{"compound": "insertion of Al(CH3) into the H3C–SiH3 bond", "method": "HSE06 (PySCF)", "insertion barrier height [kJ mol⁻¹]": 116.60, "reaction energy E_rxn [kJ mol⁻¹]": -118.50, "attacker singlet/triplet gap [kJ mol⁻¹]": 180.08}